Computed values

Sn2CdZnAs4 (I-4, no. 82) was studied in DFT-PBEsol, where its V/N equals 26 Å^3/atom.
Al4InP2As3 (Cm, no. 8) was studied in DFT-PBEsol (remark: doubtful), where its CBM effective mass equals 0.32 m_e.
Within DFT-PBEsol, Ir substituting for Be in orthorhombic BeSiN2 (Pna21) (1 in 8) is found to have a total spin magnetic moment of the cell of 3 Bohr magnetons and a highest spin moment of any atom of 1.214 Bohr magnetons.
AgLa2Sr (110) (P4mm, no. 99) (d_slab = 5.3 Å) was studied in HSE03, where its average DOS within approximately ±0.2 eV of the Fermi level equals 0.876 states/eV per atom.
Cd2Ge2PBi3 (C2, no. 5) was studied in PET-OMat-S (machine-learned potential), where its Debye temperature derived from elastic moduli equals 145.5 K.
Within DFT (r2SCAN), Pt2NiRh21 (Immm, no. 71) is found to have an average DOS within approximately ±0.4 eV of the Fermi level of 1.359 states/eV per atom, a spin polarisation of the electronic states near the Fermi level of 0.56 %, a highest spin moment of any atom of 1.055 Bohr magnetons and an excess enthalpy over a mechanical mixture of Fm-3m Rh7Pt and Fm-3m Rh7Ni of 2.208 meV atom⁻¹.
Mg2Ca6O (111) (Fm-3m, no. 225) (d_slab = 5.8 Å) was studied in DFT (r2SCAN), where its work function equals 3.4 eV.
Within DFT (r2SCAN), SnGaCo (Ima2, no. 46) is found to have a V/N of 16 Å^3/atom.
Sc4Li2AlGa3 (Amm2) was studied in r²SCAN+rVV10, where its average DOS within approximately ±0.4 eV of the Fermi level equals 0.680 states/eV per atom and its excess enthalpy over a mechanical mixture of P4/mbm Sc2LiGa2 and P4/mbm Sc2LiAl2 equals 1.200 meV atom⁻¹.
Within MACE-MPA-0 (machine-learned potential), beryllium substituting for platinum (Be(Pt)) in MoPt2-type Pt2W (site fraction 1/18) is found to have an energy of substitution of 0.9 eV.
Within DFT-PBEsol, a neutral Au-on-Ir antisite in LaIrAuAl5 (Imm2) (32-atom cell, from the pure elements) is found to have a ΔEf of 0.9 eV.
Within r²SCAN+rVV10, a neutral copper interstitial defect (Cu(i)) in CrY3BeS7 (P63, no. 173) (24-site supercell, all Δμ = 0 relative to the elemental phases) (remark: not the ground state; doubtful: it includes the strain energy of another functional's geometry) is found to have a ΔEf of 0.8 eV.
Within PET-MAD-S 1.6 (machine-learned potential), InCu3Au (001) (Imma, no. 74) (d_slab = 6.4 Å) is found to have a specific surface energy of 1.3 J m-2.
Within DFT (LDA), Ta4C2N (11-20) (R-3m, no. 166) (d_slab = 4.7 Å) is found to have an average DOS within approximately ±0.2 eV of the Fermi level of 0.585 states/eV per atom.
Within hybrid DFT (HSE06), Ni2TiNa2S4 (010) (C2/m, no. 12) (d_slab = 7.0 Å) (remark: doubtful: it includes the strain energy of another functional's geometry) is found to have a specific surface energy of 0.5 J m-2.
ScMnFeB2 (I-4m2) was studied in AM05, where its average DOS within approximately ±0.4 eV of the Fermi level equals 0.672 states/eV per atom, its spin polarisation of the electronic states near the Fermi level equals 22.85 % and its highest spin moment of any atom equals 1.352 Bohr magnetons.
Within MACE-MPA-0 (machine-learned potential), a neutral copper vacancy defect (Vac(Cu)) (next to 8 Cu and 4 Pd) in Cu6PdRh (P4/mmm, no. 123) (32-site supercell, all Δμ = 0 relative to the elemental phases) is found to have a ΔEf of 1.1 eV.
Within MEAM (force field), Co3Fe2Mn (010) (Cmmm, no. 65) (d_slab = 4.0 Å) is found to have a specific surface energy of 2.1 J m-2.
A neutral arsenic self-interstitial (As(i)) in Sr2As (I4/mmm, no. 139) (30-atom supercell, As-rich conditions) was studied in MS1 (remark: doubtful: it includes the strain energy of another functional's geometry), where its ΔEf equals -0.8 eV.
The (010) surface of Bi5Sb7 (Cm) (19.9 Å film) was studied in r²SCAN+SOC (remark: doubtful: it includes the strain energy of another functional's geometry), where its specific surface energy equals 0.5 J m-2.
Within PBEsol+D3(BJ)-ATM, mercury substituting for gold (Hg(Au)) in CuAu2 (I4/mmm, no. 139) (site fraction 1/18) (remark: doubtful) is found to have an energy of substitution of 0.1 eV.
Within DFT-PBEsol, MgCd2O3 (Cmc21) is found to have a cell parameter a of 10.51 Å, a b-axis length of 6.061 Å and a cell length c of 5.464 Å.
Ru6Nb2B (111) (Fm-3m, no. 225) (d_slab = 18.2 Å) was studied in DFT-PBEsol, where its work function equals 5.1 eV.
A neutral oxygen vacancy defect (Vac(O)) (site 2 of 8) in Zn5Cd2MgO8 (Pm, no. 6) (32-site supercell) was studied in DFT (r2SCAN), where its calculated width of the largest electronic gap close to EF equals 0.404 eV and its calculated energy of the lowest unoccupied state relative to the highest occupied state equals 0.404 eV.